Computed values

* Ni3S4 (Fd-3m), +3% uniaxial strain along [111], other dimensions held: optB88-vdW density of states within about 0.4 eV of the Fermi level 0.633 states/eV per atom
* HfTa5C6 (P-3m1, trigonal): revTPSS density of states within about 0.4 eV of the Fermi level 0.293 states/eV per atom
* Ta2NbN3 (Pmc2_1, orthorhombic): GGA-PBE density of states within about 0.4 eV of the Fermi level 0.123 states/eV per atom
* Cr5Te8 (C2/m), +1% biaxial strain in the (001) plane: GGA-PBE density of states within about 0.4 eV of the Fermi level 0.332 states/eV per atom, spin polarisation near the Fermi level 19.95 %, largest spin moment on one atom 3.324 μB